[PW91] HgPb2Sn in Cm (remark: doubtful: it includes the strain energy of another functional's geometry): ΔH_mix relative to Pb3Sn (C2/m) and Hg3Sn (C2/m) = -1.516 meV atom⁻¹